Compound; Space group; System; measured; Method; Remark; Mean electron mass [electron masses]
C4H9NO2Se; P-1, #2; P = 6 GPa; -; rVV10; doubtful: the cell isn't fully relaxed; 4.86
palmierite-type strontium orthovanadate; -; +3% biaxial (0001) strain at constant perpendicular cell length; -; r2SCAN-L; -; 2.21
NaAu3ZrTe4 (sodium gold zirconium telluride); P-42m, #111; -3.6% (100) biaxial strain; -; r2SCAN meta-GGA; doubtful; 0.74
ZnS; Cmcm; -; ZnS (phase not stated): electron mass 0.28 m_e (300 K); r2SCAN+rVV10; -; 0.50
Sr2HfTiO6; I4/m; +1.5% shear strain between [001] and [110]; -; r2SCAN meta-GGA; doubtful; 0.81
C9H3Cl2NO2S; C2/c, #15; -; -; HSE12; -; 4.71
ScAgCr2O8 (scandium silver chromium oxide); I-4m2, #119; P = 8 GPa; -; r2SCAN meta-GGA; -; 1.34
C18H15ClF3NO; P1, #1; -; -; r2SCAN+D3(BJ); -; 1.96
SiAs2O7; P63/m, #176; -; -; DFT (PBEsol); -; 0.54
Ag2SiSe3; Cc, #9; -; -; r2SCAN meta-GGA; -; 0.23
YLuC3N6; Cm; -; -; DFT (PBEsol); -; 0.77
Mg2RuH6 (magnesium ruthenium hydride); Fm-3m, #225; -; -; DFT-LDA; -; 0.67
Rb2HfClBr5; I4mm, #107; -; -; HSE06 hybrid DFT; doubtful; 1.47
Ag2SbScSe4; Ama2, #40; -; -; DFT (PBEsol); doubtful: the gap is so narrow that the bands may be inverted; 0.75
Ga5PAs3Sb; Imm2; -; -; MS-PBEl; -; 0.03
VS2H; R3m, #160; [1-100] axis strained uniaxially by +1%; -; r2SCAN meta-GGA; doubtful; 0.98
Rb2TaNbO6 (rubidium tantalum niobium oxide); Imm2, #44; [010], [100] shear strain component = +2.25%; -; TASK; -; 0.61
ferroelectric thiourea (CH4N2S); -; -; -; PBEsol+D3(BJ); -; 2.09
In2HfBr2I4; C2/m, #12; +3% (100) biaxial strain; -; DFT (PBEsol); -; 0.97
MgCu2I4 (magnesium copper iodide); I-42m, #121; -; -; DFT-LDA; -; 0.20
carbon ditelluride (CTe2); P42/mnm, #136; -; -; r2SCAN+D3(BJ); doubtful: two programs disagree under rVV10; 0.65
AlAgMo2O8 (aluminum silver molybdenum oxide); P-3m1, #164; in the unit cell of ScAgMo2O8; -; DFT (PBEsol); -; 2.15
half-Heusler TiPtGe; -; ε = +1.5% along [110], all other strain components zero; -; DFT-LDA; doubtful; 0.52
RbK2Cu3P2 (rubidium potassium copper phosphide); R-3m, #166; [11-20] axis strained uniaxially by +1.5%; -; r2SCAN+rVV10; doubtful; 0.40
In3Ga3P5As; P3m1, #156; -; -; WC; -; 0.05
W2MoS4Te2; Cm, #8; ε = +2% along [010], all other strain components zero; -; r2SCAN+D3(BJ); doubtful; 0.70
NaClF; I4/mmm, #139; -; -; mBEEF; -; 1.19
Li2CdSiS2Se2; Cc, #9; -; -; DFT (PBEsol); -; 0.22
GaNbO4; C2/m; +1.5% uniaxial strain along [100], other dimensions held; -; DFT-LDA; -; 1.85
YAuO2; P63/mmc; -1.5% uniaxial strain along [11-20]; -; SCAN; -; 0.42
W4S2Te3Se3; Pm, #6; -; -; r2SCAN+rVV10; -; 0.51
C5H5NTe3; P-1, #2; -; -; r2SCAN+D3(BJ); -; 1.11